Simulation summary

CaCu5-type SrPt5 by HSE06 → lowest optical phonon at the zone centre (negative if imaginary) 62.79 cm⁻¹
SnZrCl6 [R-3] by HSE06 → lowest optical phonon at the zone centre (negative if imaginary) 27.55 cm⁻¹
Ge3N4 [I-43d] by PBEsol → lowest optical phonon at the zone centre (negative if imaginary) 141.9 cm⁻¹
InB3Sb2As2 [Amm2, orthorhombic], (001) plane strained biaxially by -4.5% by PBEsol → lowest optical phonon at the zone centre (negative if imaginary) 35.53 cm⁻¹